First-principles data

r2SCAN on HSE06 geometries run on α-aluminum oxide [R-3c], chlorine atom occupying an oxygen lattice site adjacent to a zinc atom occupying an aluminum lattice site (ClO–ZnAl), charge +1, spin 1/2, about C1 symmetry, nucleus: Al with 6 O at 1.85 to 1.96 Å, 1.96 Å from the atom with the most spin (remark: the isotropic part lacks core polarization) finished: ²⁷Al Fermi contact coupling A_iso = -14.5 MHz, ²⁷Al dipolar hyperfine coupling b (A∥ = a_iso + 2b) = 0.74 MHz
DD-PBE0 on HSE06 geometries run on wurtzite aluminum nitride, gold atom occupying an aluminum lattice site (AuAl), charge +1, spin 3/2, about C3v symmetry, nucleus: Al with 4 N at 1.87 to 1.91 Å, 3.15 Å from the atom with the most spin, mean of 3 alike (remark: the isotropic part lacks core polarization) finished: ²⁷Al Fermi contact coupling A_iso = -3.17 MHz, ²⁷Al dipolar hyperfine coupling b (A∥ = a_iso + 2b) = 0.48 MHz